Computed values

amorphous SiO2 with 4.1 OH per nm², band of the bend of OH bonded to Si (mixed with the Si-O stretch of OH bonded to Si; motion of the slab's own bonds; one mode per cell) at the reacting site after the step O-H* + Si2Cl6 → O-Si(SiCl3)Cl2* + HCl (SiCl3 = trichlorosilyl), 1.5 nm² cell by rev-vdW-DF2 (remark: such values missed their lab check in r2SCAN+rVV10; one small patch, and a learned potential made the glass; the product may have lower forms) => harmonic wavenumber 882 1/cm
clean, 2×1-reconstructed (001) face of silicon, gain peak (mostly the scissor of PH2 bonded to Si) in the infrared difference spectrum (after less before, reacting groups only, field normal to the surface, 20 cm-1 line width) of the step PH3(g) → PH2* + H* (at the two atoms of one dimer (bare Si and bare Ge)), simulation cell of 2.4 nm² by r2SCAN+rVV10 (remark: the product may have lower forms) => harmonic wavenumber 1072 1/cm
clean Ge(001)-2×1, band of the antisymmetric Si-H stretch of SiH2 bonded to Ge and Si (one mode per cell) at the reacting site after the step Si2H6(g) → Si2H5* + H* (at neighbouring atoms of two dimers in one row (bare Ge and bare Ge)), 2.6 nm² cell by r2SCAN+rVV10 (remark: the product may have lower forms) => harmonic wavenumber 2207 1/cm, anharmonic wavenumber estimated from a Morse potential 2129 1/cm, harmonic freq. (deuterated, H → D) 1594 1/cm
beta-Si3N4 in P63/m, C on Si's site next to P on Si's site, charge +1, Cs symmetry, local vibrational mode: the 2nd highest of 5 by HSE06 at r2SCAN's lattice => harmonic wavenumber 1257 1/cm
4H-silicon carbide in P6₃mc, no. 186, Sc–C defect pair (Sc(Si)–Cᵢ), 4H polytype, charge -1, Cs symmetry, local vibrational mode: the 3rd highest of 3, mostly of atoms other than the defect's C, in a phonon gap by r²SCAN (remark: its lab check passed, but had no case like this) => harmonic wavenumber 669 1/cm, harmonic wavenumber ν̃ with the defect's carbon-12 atom replaced by carbon-13 668 1/cm
monoclinic HfO2 in P21/c, interstitial H next to interstitial N, charge +2, C1 symmetry, local vibrational mode: the 3rd highest of 4, a bend or wag of H across its bond to N by HSE06 at r2SCAN's lattice (remark: the structure may be metastable in r2SCAN) => harmonic wavenumber 1359 1/cm
zinc-blende SiGe in F-43m, B on Ge's site next to interstitial H, an ordered alloy, charge 0, C3v symmetry, local vibrational mode: the highest of 6, an asymmetric B-H-Si stretch by RPBE at r2SCAN's lattice (remark: rough, as the stretch pulls hard on its neighbours) => harmonic frequency calculated in the 64-atom host supercell with one k-point 1900 1/cm
corundum (alumina), C–C defect pair (C(Al)–C(O)), charge +3, C1 symmetry, local vibrational mode: the 3rd highest of 4, shared by the defect's C and C by PBEsol at r2SCAN's lattice (remark: its lab check passed, but had no case like this; the structure may be metastable in r2SCAN) => harmonic wavenumber 987 1/cm